First-principles data

DFT-r2SCAN predicts that a suspended (110)-oriented film, 0.64 nm in thickness, of cubic IrAl (Pm-3m, #221) (3 monolayers) has an optimized spacing between layers 1 and 2, counted from the top surface of 2.109 angstrom and an optimized spacing between layers 2 and 3, counted from the top surface of 2.109 angstrom.
HSE06 ΔSCF on r2SCAN+rVV10 geometries gives an O atom (in C2H5O; bonded to C, and to Si of the surface) of reacted MeCHO (turned into C2H5O (with H from the slab, on Si)) on hydrogen-passivated Si(100)-2×1 surface with a single H on every dimer atom (0.85 nm⁻² coverage) (remark: not checked against measurements; other products may be lower) a core-level O 1s binding-energy shift (relative to O bonded to C in gaseous MeCHO) of -2.29 eV.